Computed values

compound & symmetry & system & method & remark & result \\
\hline
Sc$_6$InGa & P4/mmm & neutral Ga vacancy, pure-element reservoirs, 32-atom supercell & r²SCAN+SOC & - & defect formation energy 3.87 eV \\
Ga$_8$Te$_3$Se$_3$S$_2$ & Cm & substitutional Cd impurity at the Ga site (site 4 of 8), substitution level 1/16 & rVV10 & - & substitution energy 0.53 eV \\
La$_2$AgCu & Pmn2$_1$ & (100) facet, 9.4 Å thick film & HSE06 hybrid DFT & doubtful: it includes the strain energy of another functional's geometry & surface energy 0.92 J/m2 \\
TaNbCu₃Al₃ & P4mm, tetragonal & neutral aluminum-on-niobium antisite defect (Al_Nb), 32-atom cell, from the pure elements & AM05 & doubtful: it includes the strain energy of another functional's geometry & defect formation energy -0.48 eV \\
Ru2IrCo2 & R3m & Au substituting for Co (next to 6 Co and 6 Ru), 25% Au & r2SCAN meta-GGA & doubtful & net spin moment of the cell 7.763 μB \\
TiPtO$_4$ & I4$_1$md & - & r2SCAN meta-GGA & - & lattice constant a 6.497 Å; lattice constant c 6.086 Å; density 7.936 g/cm³; mean distance to the nearest neighbour 1.947 Å; shortest distance between two atoms 1.926 Å \\
YScTe$_3$ & P2$_1$/m & (010) facet, 8.4 Å thick film & HISS+SOC & - & electron affinity 4.48 eV \\
SrPdAgSi$_2$ & I$\bar{4}$m2 & (100) facet, 6.5 Å thick film & HSE06 hybrid DFT & doubtful: it includes the strain energy of another functional's geometry & surface energy 1.03 J/m2 \\
WAlO$_4$ & C2/m & substitutional Se impurity at the O site (site 3 of 3), substitution level 1/24 & rev-vdW-DF2 & doubtful: it includes the strain energy of another functional's geometry & substitution energy 7.57 eV \\
NaHgSe & C2/m & (010) surface, 10.7 Å film & DFT (PBEsol) & - & ionization energy 4.82 eV \\
YFePdSi$_2$ & I$\bar{4}$m2 & (100) facet, 11.8 Å thick film & DFT (PBEsol) & - & net moment 0.08 μB/atom \\
TaTi3Co12 & Immm & - & EAM (force field) & - & volume 12.6 Å³/atom \\